First-principles data

compound  space group  case  method  remark  result
methylated amorphous SiO2 (a model of SiOCH), with 2.8 Si-CH3 and 1.4 OH per nm²  -  reaction O-H* + Ru(C6H6)(chd) → O-Ru(C6H6)(chd·H)* (Ru(C6H6)(chd) = (benzene)(1,3-cyclohexadiene)ruthenium) at a full inhibitor layer of bis(dimethylamino)dimethylsilane (bound by SiMe2(NMe2)2 + H* → SiC4H12N* + C2H7N; 0.7 per nm²), 1.45 nm² cell, gas at 10 Pa  transition-state theory on optB88-vdW//r2SCAN+rVV10  not checked against measurements; a spectator ligand has slipped on or left its metal; one patch of a glass that a learned potential made; the slab may have a lower form; with estimated vibrations  log10(r_net / s⁻¹) per site at 150 °C, competing reactions neglected -16.8; log10(r_net / s⁻¹) per site at 250 °C, competing reactions neglected -14.1; log10(r_net / s⁻¹) per site at 350 °C, competing reactions neglected -12.9
the gas-phase dissociation MoF4(NH2)⁺ → MoF3(NH2)⁺ + F  -  -  ωB97M-V//ωB97X-D3(BJ)  not checked against measurements  ΔE of dissociation at 0 K 3.20 eV
Σ = 3 asymmetrical [1-10] tilt boundary (22-1)/(001) in b.c.c. molybdenum  -  -  RPBE  not checked against measurements  separation energy 4.63 J/m^2
gaseous Fe(CO)3(N2)  -  name: tricarbonyl(dinitrogen)iron  ωB97X-D3(BJ)  -  zero-point vibrational energy (ZPVE) 0.858 eV
ZnInGaO4  R3m  Ba_Ga defect  DD-RSH-CAM  a lower state may be missing; this method missed its lab check on levels  ZPL of the conduction-band-to-defect transition (initial charge state 0) 1.93 eV; Franck-Condon shift dFC for capture of an electron by a center of charge 0 1.13 eV; ⟨ħω⟩ (e⁻ capture, initial q = 0) 44 meV; Huang–Rhys factor S (lower bound, electron capture, q = 0) 25.4; classical activation energy for non-radiative electron capture by a centre of charge 0 0.14 eV; peak emission energy Eem for electron capture at charge 0 (if radiative) 0.81 eV
Pt5AgSi  P4/mmm  r2SCAN lattice parameters and atomic positions  r2SCAN + Boltzmann transport with a constant relaxation time  this method missed its lab check on Hall coefficients for a constant mean free path; the mean Hall coefficient's sign depends on the scattering that is assumed; may not be converged  295 K ordinary Hall coeff. (low field, B along a, − for electrons, + for holes) -0.541 ×10⁻¹⁰ m³/C; low-field ordinary Hall coefficient RH at 295 K for B ∥ c -1.36 ×10⁻¹⁰ m³/C; orientationally averaged weak-field ordinary Hall coefficient at 295 K -0.815 ×10⁻¹⁰ m³/C
gaseous SiHFCl  -  name: chlorofluorosilyl radical  r2SCAN-D4//ωB97X-D3(BJ)  -  ionization energy (adiabatic) 8.18 eV
hcp-Ru STGB (10-11)[1-210] with Ag solute  -  A = 0.66 nm² per solute  DFT-r2SCAN  only its sign was checked against measurements  Rice-Wang change in work of separation per solute atom, solute left in its as-cleaved position (negative if embrittling) -1.41 eV; change in work of separation per unit area (solute left in its as-cleaved position) -0.34 J/m^2
InAs (F-43m) with B on 3.12% of the In sites (5.6×10²⁰ cm⁻³)  -  periodic array of neutral dopants, at the undoped r2SCAN+rVV10 lattice, no spin-orbit coupling  LAK on r2SCAN geometries  not checked against measurements  ΔE_VBM (doped minus undoped, host cores aligned) 0.001 eV; retained spectral weight at the valence band maximum (VBM) 96 %; VBM weight on B 0.3 %; change in CBM energy due to doping, with the host atom cores as reference -0.143 eV; remaining spectral weight at the bottom of the conduction band 92 %; B character of the CBM 2.5 %
amorphous phase of In-Ga-Zn-O with 1:3:2 cation stoichiometry  -  O atom (bonded to 2 Ga and 1 Zn; 3.84 Å from the defect) at an O vacancy holding two H (charge +2; as one H on metal and a hydroxyl; the missing O was bonded to 1 In, 1 Ga and 2 Zn; nearest metals Ga at 1.7 Å, Zn at 2.1 Å, Zn at 2.3 Å, In at 2.8 Å and Ga at 3.5 Å)  LAK on r2SCAN geometries  such values missed their lab check; a learned potential made the glass  ¹⁷O NMR quadrupolar coupling parameter C_Q 5.02 MHz
amorphous Al2O3 with 7.2 OH per 100 Å² of surface  -  reaction [C4H12NSi]* + Ru(tmm)(CO)3 → [C4H12NSi]Ru(tmm)(CO)2* + CO (Ru(tmm)(CO)3 = tricarbonyl(trimethylenemethane)ruthenium) at a full inhibitor layer of bis(dimethylamino)dimethylsilane (bound by SiMe2(NMe2)2 + H* → SiC4H12N* + C2H7N; 1.8 per nm²), in-plane cell area 1.11 nm²  r2SCAN+rVV10  not checked against measurements; one patch of a glass that a learned potential made; the slab has a lower form  final-state energy with products adsorbed, relative to reactants at infinite separation 0.96 eV; overall reaction energy, separated reactants to separated products 0.96 eV
the aqueous conversion of [NbO(O2)2(OH)]²⁻ (roughly pentagonal pyramidal, singlet, ligand bound by 4 O) to [Nb(O2)2(OH)3]²⁻ (pentagonal bipyramidal, singlet, ligand bound by 4 O)  -  balanced by liquid water; ligand, in any protonation state: peroxide  LC-ωPBE-D3(BJ)/SMD//B3LYP-D4 with no outer waters  not checked against measurements  standard-state Gibbs free energy change (25 °C) 26.6 kJ mol⁻¹